First-principles data

- orthorhombic silicon(IV) sulfide, sulfur-site carbon (C_S), 1-in-24 replacement: r2SCAN+D3(BJ) lattice parameter along the a axis 5.457 Å, lattice constant b 9.569 Å, c lattice constant 5.527 Å, ⟨d_NN⟩ (dopant site, 2-fold coordination) 1.828 Å, change in average atomic volume -0.884 %
- Sr2Ir3AgGa4 (C222), gallium-site mercury (Hg_Ga) (site 3 of 3), 1-in-12 replacement: DFT (PBEsol) lattice parameter along the a axis 6.075 Å, lattice constant b 6.069 Å, c lattice constant 10.54 Å, ⟨d_NN⟩ (dopant site, 5-fold coordination) 2.732 Å, change in average atomic volume 1.430 %